hybrid DFT (HSE06) run on zinc-blende indium arsenide, Pt-for-In substitution finished: d_min(Pt–As), q = +1 = 2.41 Å, off-center displacement of Pt (charge state +1) = 0.16 Å, d_min(Pt–As), q = 0 = 2.44 Å, off-center displacement of Pt (charge state 0) = 0.10 Å
DFT (r2SCAN) run on ZB gallium arsenide, Pt-for-Ga substitution (remark: this charge state isn't settled) finished: d_min(Pt–As), q = +1 = 2.40 Å, off-center displacement of Pt (charge state +1) = 0.17 Å, d_min(Pt–As), q = -1 = 2.40 Å, off-center displacement of Pt (charge state -1) = 0.05 Å
DFT (r2SCAN) run on CuAu-ordered Ga0.5Al0.5As in P-4m2, Pt-for-Ga substitution, an ordered alloy (remark: this charge state isn't settled) finished: d_min(Pt–As), q = +1 = 2.44 Å, off-center displacement of Pt (charge state +1) = 0.03 Å, d_min(Pt–As), q = 0 = 2.44 Å, off-center displacement of Pt (charge state 0) = 0.09 Å, d_min(Pt–As), q = -1 = 2.45 Å, off-center displacement of Pt (charge state -1) = 0.08 Å